{"formula": "Laves phase Cu3Mg2Si", "case": "(10-10) slab, 8.6 Å film", "xc": "AM05", "work function [eV]": 3.49}
{"formula": "cubic NiTaSi", "sg": "F-43m, cubic", "case": "(110) slab, 4.0 Å film", "xc": "DFT-PBE", "work function [eV]": 4.43}
{"formula": "tetragonal Hg2Mg", "sg": "I4/mmm, tetragonal", "case": "(100) slab, 5.9 Å film", "xc": "DFT-PBE", "work function [eV]": 3.89}
{"formula": "rock-salt ScN", "sg": "Fm-3m", "case": "(001) surface, 15.8 Å film", "xc": "DFT-PBE", "work function [eV]": 3.57}
{"formula": "rhombohedral Si4C", "sg": "R3m, rhombohedral", "case": "(11-20) slab, 7.0 Å film", "xc": "DFT-PBEsol", "work function [eV]": 4.92}
{"formula": "tetragonal Pd2Co3", "sg": "I4/mmm, tetragonal", "case": "(110) slab, 3.7 Å film", "xc": "DFT-PBEsol", "work function [eV]": 4.90}
{"formula": "ZrTe2", "sg": "P-3m1", "case": "sheet, 4 layers", "xc": "WC", "work function [eV]": 4.94}
{"formula": "hexagonal FeMgB4", "sg": "P6/mmm, hexagonal", "case": "(11-20) slab, 6.0 Å film", "xc": "DFT-PBE", "work function [eV]": 4.44}
{"formula": "tetragonal ordered Ta0.5Nb0.5C", "sg": "P4/mmm, tetragonal", "case": "(110) slab, 8.9 Å film", "xc": "DFT-PBEsol", "work function [eV]": 3.60}
{"formula": "orthorhombic Al2CuRu", "sg": "Cmme, orthorhombic", "case": "(110) slab, 8.6 Å film", "xc": "DFT-PBE", "work function [eV]": 4.64}
{"formula": "hexagonal ZrN", "sg": "P63/mmc, hexagonal", "case": "(10-10) slab, 8.2 Å film", "xc": "DFT (LDA)", "work function [eV]": 3.62, "measured": "ZrN (Fm-3m): work function = 3.9 eV"}
{"formula": "hexagonal FeSb", "sg": "P63/mmc, hexagonal", "case": "(11-20) slab, 4.0 Å film", "xc": "DFT-PBE", "work function [eV]": 4.33}
{"formula": "MoTi", "case": "(010) film, about 9 Å thick ({110} on the underlying cubic axes), with Ta for the outermost Ti", "xc": "DFT-PBEsol", "work function [eV]": 4.90}
{"formula": "Li5In4", "case": "(0001) film, about 9 Å thick ({111} on the underlying cubic axes), with Cd for the outermost Li", "xc": "DFT-PBEsol", "remark": "doubtful", "work function [eV]": 4.11}
{"formula": "trigonal Al2Ni2CoTi", "sg": "P3m1, trigonal", "case": "(11-20) slab, 4.1 Å film", "xc": "vdW-DF2", "work function [eV]": 4.38}
{"formula": "β-MoB", "sg": "Cmcm", "case": "(001) surface, 6.1 Å film", "xc": "DFT (r2SCAN)", "work function [eV]": 4.23}